DFT results

With r2SCAN+rVV10, we obtain for Pb2GeSe3 (P-3m1) a ρ of 7.56 g/cm3, an energy relative to competing phases of 49 meV atom⁻¹ and an atomisation energy per atom of 3.54 eV/atom. Calculations on SbSeI (F-43m) with r2SCAN+rVV10 yield a ρ of 5.09 g/cm3, an energy relative to competing phases of 39 meV atom⁻¹ and an atomisation energy per atom of 2.64 eV/atom. Experimentally, SbSeI (Pnma) has a density of 5.88 g/cm³ (298 K, X-ray). With r2SCAN+rVV10, we obtain for CuLaP2 (P4/nmm) a ρ of 5.84 g/cm3, an energy relative to competing phases of 38 meV atom⁻¹, an atomisation energy per atom of 4.87 eV/atom and a N(E_F) of 0.25 per eV per atom. Calculations on alpha-Sn4Ir with r²SCAN yield a ρ of 9.49 g/cm3, an energy relative to competing phases of 13 meV atom⁻¹, an atomisation energy per atom of 4.20 eV/atom and a N(E_F) of 0.25 per eV per atom. With r²SCAN, we obtain for ZnNb4C3 (R-3m) a ρ of 7.62 g/cm3, an atomisation energy per atom of 6.81 eV/atom and a N(E_F) of 0.294 per eV per atom. With r²SCAN, we obtain for Pb5Hg2Pd4Se5 (P4/mmm) a ρ of 9.55 g/cm3, an energy relative to competing phases of 108 meV atom⁻¹, an atomisation energy per atom of 3.15 eV/atom and a N(E_F) of 0.25 per eV per atom. Calculations on BiSnAsTe (P-3m1) with vdW-DF3-opt2 yield a ρ of 7.26 g/cm3, an energy relative to competing phases of 60 meV atom⁻¹ and a N(E_F) of 0.07 per eV per atom. With r²SCAN, we obtain for cubic Laves phase V2Hf a ρ of 9.34 g/cm3 and a N(E_F) of 1.50 per eV per atom. Measurements on it find a density of 9.3 g/cm³ (Laves C15).